{"compound": "Sr2YAlS5", "space_group": "Cmc21", "system": "at 600 K", "method": "DFT (r2SCAN)", "frequency below which heat is carried (50%) [cm-1]": 50, "frequency below which heat is carried (90%) [cm-1]": 174}
{"compound": "LiBaBS3", "space_group": "P21/c", "system": "at 300 K", "method": "DFT (r2SCAN)", "frequency below which heat is carried (50%) [cm-1]": 32, "frequency below which heat is carried (90%) [cm-1]": 78}
{"compound": "LiScP2O7", "space_group": "P21", "system": "at 300 K", "method": "DFT (r2SCAN)", "frequency below which heat is carried (50%) [cm-1]": 57, "frequency below which heat is carried (90%) [cm-1]": 171}
{"compound": "CmHCl2", "space_group": "R3m", "system": "at 300 K", "method": "r2SCAN+rVV10", "frequency below which heat is carried (50%) [cm-1]": 53, "frequency below which heat is carried (90%) [cm-1]": 107}
{"compound": "Pb2PdBr6", "space_group": "P21/c", "system": "at 300 K", "method": "r2SCAN+rVV10", "frequency below which heat is carried (50%) [cm-1]": 19, "frequency below which heat is carried (90%) [cm-1]": 58}
{"compound": "SiS2", "space_group": "P21/c", "system": "at 600 K", "method": "r2SCAN+rVV10", "frequency below which heat is carried (50%) [cm-1]": 58, "frequency below which heat is carried (90%) [cm-1]": 241}
{"compound": "Ba2Cd(BO3)2", "space_group": "C2/m", "system": "at 600 K", "method": "DFT (r2SCAN)", "frequency below which heat is carried (50%) [cm-1]": 48, "frequency below which heat is carried (90%) [cm-1]": 235}
{"compound": "RbCdCl3", "space_group": "Pnma", "system": "at 300 K", "method": "r2SCAN+rVV10", "frequency below which heat is carried (50%) [cm-1]": 30, "frequency below which heat is carried (90%) [cm-1]": 84}
{"compound": "Sr2SnO4", "space_group": "Pbam", "system": "at 300 K", "method": "DFT (r2SCAN)", "frequency below which heat is carried (50%) [cm-1]": 60, "frequency below which heat is carried (90%) [cm-1]": 169}
{"compound": "Rb2NaAlAs2", "space_group": "Ibam", "system": "at 300 K", "method": "r2SCAN+rVV10", "frequency below which heat is carried (50%) [cm-1]": 38, "frequency below which heat is carried (90%) [cm-1]": 136}
{"compound": "RuP2O7", "space_group": "P-1", "system": "at 300 K", "method": "DFT (r2SCAN)", "frequency below which heat is carried (50%) [cm-1]": 65, "frequency below which heat is carried (90%) [cm-1]": 180}
{"compound": "Zn2(BO3)(OH)", "space_group": "P21", "system": "at 300 K", "method": "DFT (r2SCAN)", "frequency below which heat is carried (50%) [cm-1]": 45, "frequency below which heat is carried (90%) [cm-1]": 93}
{"compound": "Ba2CoF6", "space_group": "P-1", "system": "at 300 K", "method": "r2SCAN+U", "frequency below which heat is carried (50%) [cm-1]": 44, "frequency below which heat is carried (90%) [cm-1]": 260}
{"compound": "Cs3Y2Br9", "space_group": "R-3c", "system": "at 300 K", "method": "r2SCAN+rVV10", "frequency below which heat is carried (50%) [cm-1]": 24, "frequency below which heat is carried (90%) [cm-1]": 202}
{"compound": "Sr2MnHfO6", "space_group": "C2/m", "system": "at 600 K", "method": "r2SCAN+U", "frequency below which heat is carried (50%) [cm-1]": 148, "frequency below which heat is carried (90%) [cm-1]": 405}
{"compound": "BaLaZrN3", "space_group": "P21/m", "system": "at 300 K", "method": "DFT (r2SCAN)", "frequency below which heat is carried (50%) [cm-1]": 55, "frequency below which heat is carried (90%) [cm-1]": 262}
{"compound": "CuZnCr4S8", "space_group": "F-43m", "system": "at 300 K", "method": "DFT (r2SCAN)", "frequency below which heat is carried (50%) [cm-1]": 51, "frequency below which heat is carried (90%) [cm-1]": 134}
{"compound": "Bi2NiGeO6", "space_group": "R3", "system": "at 300 K", "method": "r2SCAN+U", "frequency below which heat is carried (50%) [cm-1]": 44, "frequency below which heat is carried (90%) [cm-1]": 106}
{"compound": "ordered In0.25Al0.75BO3", "space_group": "R32", "system": "at 300 K", "method": "DFT (r2SCAN)", "frequency below which heat is carried (50%) [cm-1]": 96, "frequency below which heat is carried (90%) [cm-1]": 309}
{"compound": "TlPt2S3", "space_group": "P-3m1", "system": "at 600 K", "method": "DFT (r2SCAN)", "frequency below which heat is carried (50%) [cm-1]": 51, "frequency below which heat is carried (90%) [cm-1]": 167}
{"compound": "ZnSc2O4", "space_group": "Fd-3m", "system": "at 300 K", "method": "DFT (r2SCAN)", "frequency below which heat is carried (50%) [cm-1]": 66, "frequency below which heat is carried (90%) [cm-1]": 211}
{"compound": "MgMn5O8", "space_group": "I-4m2", "system": "at 600 K", "method": "r2SCAN+U", "frequency below which heat is carried (50%) [cm-1]": 77, "frequency below which heat is carried (90%) [cm-1]": 299}
{"compound": "gammas-Li2FeSiO4", "system": "at 300 K", "method": "r2SCAN+U", "frequency below which heat is carried (50%) [cm-1]": 63, "frequency below which heat is carried (90%) [cm-1]": 158}
{"compound": "Sr2TmTaO6", "space_group": "P21/c", "system": "at 600 K", "method": "DFT (r2SCAN)", "frequency below which heat is carried (50%) [cm-1]": 60, "frequency below which heat is carried (90%) [cm-1]": 261}